Simulation summary

[r²SCAN] Ca3Pd6Bi5 in Immm: ρ = 9.37 g/cc, energy relative to the most stable decomposition products = 26 meV atom⁻¹, cohesive energy E_c = 3.62 eV/atom, density of states at the Fermi level = 0.41 per eV per atom
[r²SCAN] cubic Dy3Ag3Bi4 in I-43d: E_f = -0.54 eV/atom
[r²SCAN] rhombohedral ThSc2Fe9 in R-3m, (10-14) surface plane: electron work function = 3.47 eV
[r2SCAN+rVV10] monoclinic Ca2(O2)F2 in C2/m: electron DOS mass = 2.66 m_0, m*_DOS,h = 14.56 m_0, minimum CB to CB+1 separation ΔE_min around the CBM = 1.66 eV, effective electron mass m_n* in the direction of lowest mass = 0.98 m_0, maximum directional electron effective mass = 7.31 m_0, energy of the lowest opposite-spin conduction state above the conduction band minimum = 0.00 eV